DFT results

Compound; Space group; Case; Method; Remark; Result
BaCo4P4Y(101); P4/mmm; 3.5 Å film; HISS; doubtful; net spin moment 0.50 μB/atom
BrCoTe; C2/m; freestanding sheet, 3 layers; r2SCAN+rVV10; -; EA 4.49 eV
CoFe5Ni2Pd2; P4/mmm; Mn substituting for Fe (next to 4 Co, 4 Fe and 4 Ni), 20% Mn; AM05; -; "electronic DOS in a window of about ±0.4 eV centered on the Fermi energy 0.966 states/eV per atom; spin polarization ratio near the Fermi energy -39.53 %; net spin magnetisation per cell 18.07 μ_B; largest atomic spin magnetic moment 3.093 μ_B"
BiGaGeTe4; C2/m; -; DFT-LDA; -; electronic DOS in a window of about ±0.4 eV centered on the Fermi energy 0.355 states/eV per atom